First-principles data

TaPd5 (C2/m) / DFT-r2SCAN / second-order elastic constant C46 -32.3 GPa
Ti4Co2Al5 (P2/m) / DFT-r2SCAN / second-order elastic constant C44 91.2 GPa / second-order elastic constant C55 74.3 GPa / second-order elastic constant C66 91.6 GPa / second-order elastic constant C15 -19.6 GPa / second-order elastic constant C25 7.8 GPa / second-order elastic constant C35 9.8 GPa
YbFeB4 (Pbam) / DFT-r2SCAN / second-order elastic constant C44 183 GPa / second-order elastic constant C55 187 GPa / second-order elastic constant C66 231 GPa
NbWMo (Fmm2) / DFT-r2SCAN / second-order elastic constant C44 141 GPa / second-order elastic constant C55 96.8 GPa / second-order elastic constant C66 81.1 GPa